DFT results

1. Pr2Fe2O3Se2 (I4/mmm): PBEsol+SOC density of states N(E) averaged over approximately EF ± 0.2 eV 2.133 states/eV per atom, largest local magnetic moment (spin contribution) 3.034 Bohr magnetons, magnitude of the largest atomic orbital magnetic moment 1.729 Bohr magnetons
2. Zr2Ni4GaSb (P-3m1), -2% uniaxial strain along [1-100]: PBEsol density of states N(E) averaged over approximately EF ± 0.2 eV 0.542 states/eV per atom, strain energy per atom 3.804 meV/atom, uniaxial stress (tension positive) -4.111 GPa
3. Fe2Ir4Pt3 (C2/m): HSE06 (remark: not the ground state) density of states N(E) averaged over approximately EF ± 0.2 eV 0.554 states/eV per atom, spin polarisation in the vicinity of the Fermi level -9.12 %, largest local magnetic moment (spin contribution) 3.609 Bohr magnetons
4. GaSnBi (I4mm), +0.5% biaxial strain in the (100) plane: PBEsol density of states N(E) averaged over approximately EF ± 0.2 eV 0.505 states/eV per atom, average Fermi velocity 11.15 10⁵ m/s, strain energy per atom 0.159 meV/atom, average of the two in-plane principal stresses (tension taken as positive) 0.271 GPa
5. TiAl2 (Pmmn), +1.5% biaxial strain in the (001) plane: PBEsol density of states N(E) averaged over approximately EF ± 0.2 eV 0.704 states/eV per atom, strain energy per atom 3.914 meV/atom, average of the two in-plane principal stresses (tension taken as positive) 2.755 GPa
6. Nb3Al4 (Immm): rVV10 density of states N(E) averaged over approximately EF ± 0.2 eV 0.532 states/eV per atom
7. Cu3In2Bi (Amm2), at 10 GPa: PBEsol+D3(BJ) density of states N(E) averaged over approximately EF ± 0.2 eV 0.312 states/eV per atom
8. ZrPdAuIn (F-43m): vdW-DF-C09 density of states N(E) averaged over approximately EF ± 0.2 eV 0.439 states/eV per atom, average Fermi velocity 5.802 10⁵ m/s
9. Hf3Pb (Cmcm), on the lattice of Hf3Sn: r2SCAN density of states N(E) averaged over approximately EF ± 0.2 eV 0.697 states/eV per atom
10. Cu2Sb-type MnAlGe (P4/nmm), +1% uniaxial strain along [100]: optB88-vdW density of states N(E) averaged over approximately EF ± 0.2 eV 0.544 states/eV per atom, spin polarisation in the vicinity of the Fermi level -53.88 %, largest local magnetic moment (spin contribution) 1.734 Bohr magnetons [experimental value: unstrained MnAlGe (Cu2Sb type, P4/nmm): ordered moment 1.7 μB (for Mn, M(I) site)]
11. Ti6CrSb2 (Amm2), +2% uniaxial strain along [001]: r2SCAN density of states N(E) averaged over approximately EF ± 0.2 eV 0.973 states/eV per atom
12. MgYIr4 (F-43m): PBEsol+SOC density of states N(E) averaged over approximately EF ± 0.2 eV 0.930 states/eV per atom
13. Ba3LaCu4 (P4/mmm): OFR2 density of states N(E) averaged over approximately EF ± 0.2 eV 0.954 states/eV per atom
14. Tl5AgO2Te (P4/mmm): TPSS density of states N(E) averaged over approximately EF ± 0.2 eV 0.161 states/eV per atom
15. Ta5Ag3 (C2/m): PBEsol density of states N(E) averaged over approximately EF ± 0.2 eV 0.846 states/eV per atom
16. W (P63/mmc): vdW-DF2 density of states N(E) averaged over approximately EF ± 0.2 eV 1.082 states/eV per atom, average Fermi velocity 4.810 10⁵ m/s, ΔE relative to Pm-3n 372.4 meV/atom
17. ScAg5As (P4/mmm), on the lattice of ScPd5As: PBEsol density of states N(E) averaged over approximately EF ± 0.2 eV 0.507 states/eV per atom
18. B2 PdAl (Pm-3m): r2SCAN density of states N(E) averaged over approximately EF ± 0.2 eV 0.300 states/eV per atom, average Fermi velocity 10.33 10⁵ m/s, shear modulus (VRH average) 58.74 GPa, E_VRH 158.1 GPa, stiffness matrix element C11 210.9 GPa, stiffness matrix element C12 150.3 GPa
19. DyCu2Pb (Fm-3m): HISS density of states N(E) averaged over approximately EF ± 0.2 eV 1.769 states/eV per atom, spin polarisation in the vicinity of the Fermi level -88.32 %, largest local magnetic moment (spin contribution) 4.890 Bohr magnetons
20. Fe4Pt3Pd (C2/m): r2SCAN density of states N(E) averaged over approximately EF ± 0.2 eV 0.603 states/eV per atom, spin polarisation in the vicinity of the Fermi level -57.92 %, largest local magnetic moment (spin contribution) 3.320 Bohr magnetons
21. Pt4Cd3Al (I4/mmm), on the lattice of Pt4Zn3Al: r2SCAN+SOC density of states N(E) averaged over approximately EF ± 0.2 eV 0.201 states/eV per atom
22. 1T-vanadium(IV) sulfide, -1.5% biaxial strain in the (10-10) plane: r2SCAN+D3(BJ) density of states N(E) averaged over approximately EF ± 0.2 eV 0.708 states/eV per atom, average Fermi velocity 3.237 10⁵ m/s, strain energy per atom 3.316 meV/atom, average of the two in-plane principal stresses (tension taken as positive) -2.122 GPa
23. LaSc4Ga5 (P4/mmm): WC+SOC density of states N(E) averaged over approximately EF ± 0.2 eV 0.491 states/eV per atom
24. CuO (P42/mmc), +1.5% shear strain between [001] and [100]: r2SCAN density of states N(E) averaged over approximately EF ± 0.2 eV 0.539 states/eV per atom, average Fermi velocity 3.062 10⁵ m/s, strain energy per atom 0.054 meV/atom, shearing stress 0.113 GPa
25. V3Ru4Zn (R-3m): r2SCAN density of states N(E) averaged over approximately EF ± 0.2 eV 0.656 states/eV per atom, shear modulus (VRH average) 117.6 GPa, E_VRH 306.5 GPa, stiffness matrix element C11 417.5 GPa, stiffness matrix element C12 181.0 GPa, stiffness matrix element C13 179.9 GPa
26. Hf6RhPb2 (P-62m), +1% uniaxial strain along [0001]: r2SCAN-L density of states N(E) averaged over approximately EF ± 0.2 eV 0.788 states/eV per atom
27. YCu2GeP (I4mm): PBEsol density of states N(E) averaged over approximately EF ± 0.2 eV 0.462 states/eV per atom
28. Ba3Ga2Ge2 (Immm), +2.4% biaxial strain in the (001) plane: LDA density of states N(E) averaged over approximately EF ± 0.2 eV 0.340 states/eV per atom
29. ScZr2Cu3Al3 (Amm2): HSE06 density of states N(E) averaged over approximately EF ± 0.2 eV 0.419 states/eV per atom
30. MoNiAg2Al6 (Amm2), -3% uniaxial strain along [100], other dimensions held: PBEsol density of states N(E) averaged over approximately EF ± 0.2 eV 0.337 states/eV per atom, strain energy per atom 8.749 meV/atom, uniaxial stress (tension positive) -6.577 GPa
31. β1-Cu3Al (Fm-3m), +1.5% biaxial strain in the (110) plane: LDA density of states N(E) averaged over approximately EF ± 0.2 eV 0.268 states/eV per atom, average Fermi velocity 11.82 10⁵ m/s
32. Ag5Cu3 (P2/m), -0.8% biaxial strain in the (001) plane: r2SCAN density of states N(E) averaged over approximately EF ± 0.2 eV 0.289 states/eV per atom, strain energy per atom 1.041 meV/atom, average of the two in-plane principal stresses (tension taken as positive) -1.197 GPa